PBE+D3(BJ) gives a sheet of Bi2Sb2Se3Te3 [Pm] (2 layers) (remark: doubtful) a conduction band minimum below the vacuum level of 4.91 eV.
r²SCAN gives the (110) surface of chalcopyrite BeSiAs2 [I-42d] (11.3 Å film) a surface energy σ of 1.00 J/m2.